First-principles data

| Compound | Symmetry | Theory | Remark | ΔH_mix relative to BaPd₂PSb (P4mm) and BaPd₂NSb (P4mm) [meV atom⁻¹] |
|---|---|---|---|---|
| Pd₄Ba₂PNSb₂ | P4mm | PBE | doubtful: it includes the strain energy of another functional's geometry | 28.67 |